Simulation summary

| Formula | Symmetry | Theory | V/N [Å3/atom] |
|---|---|---|---|
| Au5Zn3 | P4/mmm, no. 123 | PET-MAD-S 1.6 (machine-learned potential) | 16.2 |
| Bi2O2Te | I4/mmm | PET-OMat-S (machine-learned potential) | 20.8 |